First-principles data

⅔ H + ⅓ Cl on Si(111) by VASP (PBE) -> grafting energy -0.220 eV per site, ionisation potential 5.21 eV, electron affinity 4.63 eV